First-principles data

HSE06 on r²SCAN geometries gives an amorphous ternary oxide containing indium and zinc in a mole ratio of 1 to 3 (defect-free) (remark: such values missed their lab check; a learned potential made the glass) a highest average absolute ⁶⁷Zn quadrupole coupling constant C_Q of 7 quenched models of 22.0 MHz and a sample-to-sample 1σ of the mean ⁶⁷Zn quadrupolar coupling strength C_Q, 7 quenched samples of 0.9 MHz.
r²SCAN gives a complex of an aluminum-on-gallium substitution and a nitrogen self-interstitial (Al_Ga–N_i) in wurtzite gallium nitride [P63mc] (most favourable atomic arrangement for each defect charge) (remark: not checked against measurements) an ε(+/0) − Ev of 1.39 eV, a rate of change with pressure of ET − EV for the (+1/0) level of -14 meV/GPa and a pressure coefficient of EC − ε(+1/0) of 49 meV/GPa.
HSE06 gives Co on Ti's site in tetragonal SrTiO3 [I4/mcm] (charge 0, spin 1/2, about C1 symmetry, nucleus: O with 1 Ti at 1.93 Å, 1 Co at 1.94 Å and 4 Sr at 2.66 to 2.78 Å, 1.94 Å from the atom with the most spin) (remark: some of the distortion may be the host's own) a ¹⁷O HFC principal value Aii (lowest in magnitude) of -1.26 MHz, an intermediate-magnitude principal value of the ¹⁷O hyperfine tensor of 4.32 MHz, a largest-magnitude principal value of the ¹⁷O hyperfine tensor of -13.1 MHz and a core correction A1c to the ¹⁷O Fermi-contact hyperfine coupling of 0.49 MHz.
LC-ωPBE-D3(BJ)/SMD//B3LYP-D4 gives the wet hydrolysis step breaking the Si–C bond of Si(OH)3–CF3, a low-k film cluster model with or without prior plasma exposure (neat H₂O, associative path, 3 added explicit H₂O) (remark: this method missed its lab check) a free energy of the pre-reaction complex with respect to the isolated reactants at 25 °C of 6.9 kJ mol⁻¹, a free energy of the Si–O bond-forming transition state TS1 relative to the isolated reactants at 25 °C of 29.0 kJ mol⁻¹, a Gibbs free energy of the intermediate (adduct) relative to the separated reactants at 25 °C of 23.0 kJ mol⁻¹, a free energy of the second transition state (Si–C bond breaking, 2 hydrogen transfers) with respect to the isolated reactants at 25 °C of 105.1 kJ mol⁻¹ and a Gibbs free energy change from the separated reactants to the product complex at 25 °C of -100.2 kJ mol⁻¹.